First-principles data

We ran r2SCAN+rVV10 on monoclinic Cs2Sn2Se5 in C2/c, No. 15 and found that its main component V_zz of the EFG tensor at Cs is -4.62 ×10²¹ V/m², its asymmetry parameter of the electric field gradient at Cs is 0.97, its absolute value of the nuclear quadrupole coupling constant of cesium is 0.383 MHz, its highest pure quadrupole resonance frequency of cesium is 0.074 MHz, its main component V_zz of the EFG tensor at Sn is -5.81 ×10²¹ V/m² and its asymmetry parameter of the electric field gradient at Sn is 0.53.

When trigonal CaLaPd2P2 in P-3m1, No. 164 is calculated with r2SCAN, the main component V_zz of the EFG tensor at Ca is -0.82 ×10²¹ V/m², the asymmetry parameter of the electric field gradient at Ca is 0.00, the absolute value of the nuclear quadrupole coupling constant of calcium is 0.812 MHz, the highest pure quadrupole resonance frequency of calcium is 0.174 MHz, the main component V_zz of the EFG tensor at La is -2.27 ×10²¹ V/m² and the asymmetry parameter of the electric field gradient at La is 0.00.

We ran r2SCAN on tetragonal NaGaS2 in I-42d, No. 122 and found that its main component V_zz of the EFG tensor at Na is 1.15 ×10²¹ V/m², its asymmetry parameter of the electric field gradient at Na is 0.00, its absolute value of the nuclear quadrupole coupling constant of sodium is 2.89 MHz, its highest pure quadrupole resonance frequency of sodium is 1.45 MHz, its main component V_zz of the EFG tensor at Ga is 3.16 ×10²¹ V/m² and its asymmetry parameter of the electric field gradient at Ga is 0.00.

When trigonal SrMgCu2Si2 in P-3m1, No. 164 is calculated with r2SCAN, the main component V_zz of the EFG tensor at Si is 3.40 ×10²¹ V/m² and the asymmetry parameter of the electric field gradient at Si is 0.00.

When triclinic Ni3Mo2O8(SeO3) in P-1, No. 2 is calculated with r2SCAN+U, the main component V_zz of the EFG tensor at Se is -35.7 ×10²¹ V/m² and the asymmetry parameter of the electric field gradient at Se is 0.25.

When tetragonal Sc2TiRh5Si2 in P4/mbm, No. 127 is calculated with r2SCAN, the main component V_zz of the EFG tensor at Sc is -1.56 ×10²¹ V/m², the asymmetry parameter of the electric field gradient at Sc is 0.68, the absolute value of the nuclear quadrupole coupling constant of scandium is 8.27 MHz, the highest pure quadrupole resonance frequency of scandium is 1.69 MHz, the main component V_zz of the EFG tensor at Ti is -1.93 ×10²¹ V/m² and the asymmetry parameter of the electric field gradient at Ti is 0.00.

We ran r2SCAN on Sr3BCNCl2 in Pnma and found that its main component V_zz of the EFG tensor at N is -1.80 ×10²¹ V/m², its asymmetry parameter of the electric field gradient at N is 0.06, its absolute value of the nuclear quadrupole coupling constant of nitrogen is 0.887 MHz and its highest pure quadrupole resonance frequency of nitrogen is 0.679 MHz.

When monoclinic Ba2La3NpN6 in C2/m, No. 12 is calculated with r2SCAN, the main component V_zz of the EFG tensor at Ba is 11.2 ×10²¹ V/m², the asymmetry parameter of the electric field gradient at Ba is 0.49, the absolute value of the nuclear quadrupole coupling constant of barium is 63.9 MHz and the highest pure quadrupole resonance frequency of barium is 33.2 MHz.

We ran r2SCAN on perovskite TbRhO3 and found that its main component V_zz of the EFG tensor at Rh is -3.68 ×10²¹ V/m² and its asymmetry parameter of the electric field gradient at Rh is 0.77.

When monoclinic BaSrHfZrO6 in P2_1, No. 4 is calculated with r2SCAN, the main component V_zz of the EFG tensor at Ba is -4.41 ×10²¹ V/m², the asymmetry parameter of the electric field gradient at Ba is 0.23, the absolute value of the nuclear quadrupole coupling constant of barium is 25.2 MHz, the highest pure quadrupole resonance frequency of barium is 12.7 MHz, the main component V_zz of the EFG tensor at Sr is -3.35 ×10²¹ V/m² and the asymmetry parameter of the electric field gradient at Sr is 0.07.

When orthorhombic Ca5GeBi2 in Pnma, No. 62 is calculated with r2SCAN+rVV10, the main component V_zz of the EFG tensor at Ge is 8.09 ×10²¹ V/m², the asymmetry parameter of the electric field gradient at Ge is 0.70, the absolute value of the nuclear quadrupole coupling constant of germanium is 38.3 MHz, the highest pure quadrupole resonance frequency of germanium is 6.13 MHz, the main component V_zz of the EFG tensor at Bi is 11.0 ×10²¹ V/m² and the asymmetry parameter of the electric field gradient at Bi is 0.72.

We ran r2SCAN on orthorhombic Pb4Sn2Sb2O13 in Imm2, No. 44 and found that its main component V_zz of the EFG tensor at Sn is -6.28 ×10²¹ V/m², its asymmetry parameter of the electric field gradient at Sn is 0.26, its main component V_zz of the EFG tensor at Sb is 7.04 ×10²¹ V/m², its asymmetry parameter of the electric field gradient at Sb is 0.05, its absolute value of the nuclear quadrupole coupling constant of antimony is 92.5 MHz and its highest pure quadrupole resonance frequency of antimony is 27.7 MHz.

We ran r2SCAN on orthorhombic Mn2GaV2Se8 in Imm2, No. 44 and found that its main component V_zz of the EFG tensor at Mn is 1.33 ×10²¹ V/m², its asymmetry parameter of the electric field gradient at Mn is 0.32, its absolute value of the nuclear quadrupole coupling constant of manganese is 10.6 MHz, its highest pure quadrupole resonance frequency of manganese is 3.12 MHz, its main component V_zz of the EFG tensor at Ga is 1.83 ×10²¹ V/m² and its asymmetry parameter of the electric field gradient at Ga is 0.93.

We ran r2SCAN on rhombohedral Zr6SnN in R-3, No. 148 and found that its main component V_zz of the EFG tensor at N is 0.77 ×10²¹ V/m², its asymmetry parameter of the electric field gradient at N is 0.00, its absolute value of the nuclear quadrupole coupling constant of nitrogen is 0.380 MHz and its highest pure quadrupole resonance frequency of nitrogen is 0.285 MHz.

We ran r2SCAN on orthorhombic CaNi5 in Imma, No. 74 and found that its main component V_zz of the EFG tensor at Ca is 2.42 ×10²¹ V/m², its asymmetry parameter of the electric field gradient at Ca is 0.00, its absolute value of the nuclear quadrupole coupling constant of calcium is 2.39 MHz and its highest pure quadrupole resonance frequency of calcium is 0.512 MHz.

We ran r2SCAN+rVV10 on Cs3K2NaI6 in C2/m and found that its main component V_zz of the EFG tensor at K is 0.60 ×10²¹ V/m², its asymmetry parameter of the electric field gradient at K is 0.12, its absolute value of the nuclear quadrupole coupling constant of potassium is 0.869 MHz, its highest pure quadrupole resonance frequency of potassium is 0.435 MHz, its main component V_zz of the EFG tensor at Na is 0.104 ×10²¹ V/m² and its asymmetry parameter of the electric field gradient at Na is 0.63.

When orthorhombic Y2Ga2Sn in Cmmm, No. 65 is calculated with r2SCAN, the main component V_zz of the EFG tensor at Sn is 10.2 ×10²¹ V/m² and the asymmetry parameter of the electric field gradient at Sn is 0.63.

When BaPtV2O8 in P-3 is calculated with r2SCAN, the main component V_zz of the EFG tensor at Ba is -4.18 ×10²¹ V/m², the asymmetry parameter of the electric field gradient at Ba is 0.00, the absolute value of the nuclear quadrupole coupling constant of barium is 23.8 MHz, the highest pure quadrupole resonance frequency of barium is 11.9 MHz, the main component V_zz of the EFG tensor at V is 1.01 ×10²¹ V/m² and the asymmetry parameter of the electric field gradient at V is 0.00.

When monoclinic Ag2ICl6 in C2/c, No. 15 is calculated with r2SCAN+rVV10, the main component V_zz of the EFG tensor at Ag is 4.51 ×10²¹ V/m², the asymmetry parameter of the electric field gradient at Ag is 0.21, the main component V_zz of the EFG tensor at I is -174 ×10²¹ V/m², the asymmetry parameter of the electric field gradient at I is 0.01, the absolute value of the nuclear quadrupole coupling constant of iodine is 2895 MHz and the highest pure quadrupole resonance frequency of iodine is 869 MHz.

We ran r2SCAN on orthorhombic Sc3CoGa5 in Amm2, No. 38 and found that its main component V_zz of the EFG tensor at Co is -1.91 ×10²¹ V/m², its asymmetry parameter of the electric field gradient at Co is 0.69, its absolute value of the nuclear quadrupole coupling constant of cobalt is 19.4 MHz and its highest pure quadrupole resonance frequency of cobalt is 3.95 MHz.

We ran r2SCAN+U on trirutile-type Li2MoF6 in P42/mnm and found that its main component V_zz of the EFG tensor at Li is -0.055 ×10²¹ V/m², its asymmetry parameter of the electric field gradient at Li is 0.03, its absolute value of the nuclear quadrupole coupling constant of lithium is 0.053 MHz, its highest pure quadrupole resonance frequency of lithium is 0.026 MHz, its main component V_zz of the EFG tensor at Mo is -15.7 ×10²¹ V/m² and its asymmetry parameter of the electric field gradient at Mo is 0.08.

We ran r2SCAN+rVV10 on triclinic C4H18Cl6Hg3N2O2S2 in P-1, No. 2 and found that its main component V_zz of the EFG tensor at N is 2.21 ×10²¹ V/m², its asymmetry parameter of the electric field gradient at N is 0.35, its absolute value of the nuclear quadrupole coupling constant of nitrogen is 1.09 MHz, its highest pure quadrupole resonance frequency of nitrogen is 0.915 MHz, its main component V_zz of the EFG tensor at O is -13.6 ×10²¹ V/m² and its asymmetry parameter of the electric field gradient at O is 0.80.

When La2IBr2 in C2/m is calculated with r2SCAN+rVV10, the main component V_zz of the EFG tensor at I is -17.8 ×10²¹ V/m², the asymmetry parameter of the electric field gradient at I is 0.78, the absolute value of the nuclear quadrupole coupling constant of iodine is 296 MHz and the highest pure quadrupole resonance frequency of iodine is 81.1 MHz.

We ran r2SCAN+rVV10 on TlLaSiSe4 in P21/m and found that its main component V_zz of the EFG tensor at Si is -0.95 ×10²¹ V/m² and its asymmetry parameter of the electric field gradient at Si is 0.45.

We ran r2SCAN on tetragonal ScTi2PtN in I4/mcm, No. 140 and found that its main component V_zz of the EFG tensor at Sc is -4.54 ×10²¹ V/m², its asymmetry parameter of the electric field gradient at Sc is 0.00, its absolute value of the nuclear quadrupole coupling constant of scandium is 24.2 MHz, its highest pure quadrupole resonance frequency of scandium is 5.18 MHz, its main component V_zz of the EFG tensor at Ti is -5.66 ×10²¹ V/m² and its asymmetry parameter of the electric field gradient at Ti is 0.92.

When orthorhombic Cs2Al2As2O7 in Imm2, No. 44 is calculated with r2SCAN, the main component V_zz of the EFG tensor at Al is -1.06 ×10²¹ V/m², the asymmetry parameter of the electric field gradient at Al is 0.00, the absolute value of the nuclear quadrupole coupling constant of aluminum is 3.77 MHz, the highest pure quadrupole resonance frequency of aluminum is 1.13 MHz, the main component V_zz of the EFG tensor at As is -24.7 ×10²¹ V/m² and the asymmetry parameter of the electric field gradient at As is 0.07.

When CsRb6Au2O in P1 is calculated with r2SCAN, the main component V_zz of the EFG tensor at Cs is -3.67 ×10²¹ V/m², the asymmetry parameter of the electric field gradient at Cs is 0.90, the absolute value of the nuclear quadrupole coupling constant of cesium is 0.304 MHz, the highest pure quadrupole resonance frequency of cesium is 0.060 MHz, the main component V_zz of the EFG tensor at O is 0.74 ×10²¹ V/m² and the asymmetry parameter of the electric field gradient at O is 0.31.

When tetragonal AuInS2 in I-42m, No. 121 is calculated with r2SCAN+rVV10, the main component V_zz of the EFG tensor at In is -0.37 ×10²¹ V/m², the asymmetry parameter of the electric field gradient at In is 0.00, the absolute value of the nuclear quadrupole coupling constant of indium is 6.92 MHz, the highest pure quadrupole resonance frequency of indium is 1.15 MHz, the main component V_zz of the EFG tensor at S is -3.54 ×10²¹ V/m² and the asymmetry parameter of the electric field gradient at S is 0.92.

When tetragonal CoZn4 in I4/mmm, No. 139 is calculated with r2SCAN, the main component V_zz of the EFG tensor at Co is 0.23 ×10²¹ V/m², the asymmetry parameter of the electric field gradient at Co is 0.57, the absolute value of the nuclear quadrupole coupling constant of cobalt is 2.32 MHz and the highest pure quadrupole resonance frequency of cobalt is 0.480 MHz.

We ran r2SCAN+U on tetragonal CsBa2Ti2F11 in I-4m2, No. 119 and found that its main component V_zz of the EFG tensor at Cs is -8.99 ×10²¹ V/m², its asymmetry parameter of the electric field gradient at Cs is 0.00, its absolute value of the nuclear quadrupole coupling constant of cesium is 0.746 MHz, its highest pure quadrupole resonance frequency of cesium is 0.160 MHz, its main component V_zz of the EFG tensor at Ti is 8.91 ×10²¹ V/m² and its asymmetry parameter of the electric field gradient at Ti is 0.28.

When rhombohedral Ni2Fe3Cr(PO4)6 in R3, No. 146 is calculated with r2SCAN+U, the main component V_zz of the EFG tensor at Cr is -6.69 ×10²¹ V/m², the asymmetry parameter of the electric field gradient at Cr is 0.00, the absolute value of the nuclear quadrupole coupling constant of chromium is 24.2 MHz and the highest pure quadrupole resonance frequency of chromium is 12.1 MHz.

We ran r2SCAN on tetragonal Ba2Ga5Ge3 in P-4m2, No. 115 and found that its main component V_zz of the EFG tensor at Ba is 1.31 ×10²¹ V/m², its asymmetry parameter of the electric field gradient at Ba is 0.45, its absolute value of the nuclear quadrupole coupling constant of barium is 7.47 MHz and its highest pure quadrupole resonance frequency of barium is 3.86 MHz.